N at the coincidence interface of Ir(111) with N-terminated TiN(111), one solute atom per 1.02 nm², matched at 16:13 surface cells, rotated by 13.9°, TiN strained by 0.8% and 0.8% by r2SCAN (remark: not checked against measurements; an idealized interface, with no sites tried inside the TiN) => free-surface segregation energy from an interstitial site in bulk Ir (negative if bound) (solute on the Ir fracture surface) -3.83 eV
H segregant at the Ta-terminated Ir(111)/WC-type TaN(0001) coincidence interface, one solute atom per 1.02 nm², matched at 16:13 surface cells, rotated by 13.9°, TaN strained by 2.7% and 2.7% by r2SCAN (remark: not checked against measurements; an idealized interface, with no sites tried inside the TaN; the host has moments that may be an artifact; the conductor would break within itself first) => free-surface segregation energy from an interstitial site in bulk Ir (negative if bound) (solute on the Ir fracture surface) -1.64 eV
B-doped Ir(111)/bcc Ta(110) coincidence interface, one solute atom per 0.77 nm², matched at 6:5 surface cells, rotated by 19.5°, Ta strained by 0.8% and -1.3% by r2SCAN (remark: not checked against measurements; an idealized interface, with no sites tried inside the Ta; the conductor would break within itself first) => free-surface segregation energy from an interstitial site in bulk Ir (negative if bound) (solute on the Ta fracture surface) -1.13 eV